Task: estimate the r2SCAN result for Nb4Ca2SrBaO12 (I4mm) (remark: doubtful: it includes the strain energy of another functional's geometry).
Answer: mixing energy relative to BaCaNb2O6 and SrCaNb2O6 in the P4mm structure 0.447 meV/atom